Computed values

According to DFT-r2SCAN, In segregant at the Al-terminated Cu(111)/α-Al₂O₃(0001) coincidence interface (preferred site, area per solute 0.72 nm², surface cell ratio 13:4, relative rotation 13.9°, residual Al₂O₃ strain -4.2% / -4.2%) (remark: an idealized interface, with no sites tried inside the Al2O3) has a shortest In-Cu distance from the solute of 2.63 Å, a shortest In-O distance from the solute of 3.30 Å, a shortest In-Al distance from the solute of 3.45 Å, a Bader charge of the In solute of 0.52 e and a Voronoi volume of the In solute of 15.9 Å³.